DFT results

Within r2SCAN on HSE06 geometries, the H_i–La_Hf complex in hafnium oxide (Pca21) (charge +1, spin 1/2, about C1 symmetry) (remark: a lower, rearranged state exists; the electron may be partly the host's own) is found to have a net spin on all the H atoms of 0.00 electrons, a net spin on all the Hf atoms of -0.02 electrons, a net spin on all the La atoms of 0.04 electrons and a net spin on all the O atoms of 0.99 electrons.
A gain peak (mostly the bend of CH bonded to two C and Hf) in the infrared difference spectrum (after less before, reacting groups only, field normal to the surface, 20 cm-1 line width) of the step O-H* + HfCp2Me2 → O-Hf(C5H5)2Me* + CH4 on (101) surface of α-cristobalite SiO2 with 4.9 Q³ silanols/nm² (1.6 nm² cell) was studied in r2SCAN+rVV10 (remark: such values missed their lab check in r2SCAN+rVV10; the product may have lower forms), where its harmonic wavenumber equals 1468 cm-1.